* 2H-MoTe₂ (P6₃/mmc), 2D form, 1-layer slab: LDA energy of cleavage 0.2 J/m^2
* 2H-GaS, 2D form, 1-layer slab: PET-OMAD-S+D3(BJ) (machine-learned potential) energy of cleavage 0.4 J/m^2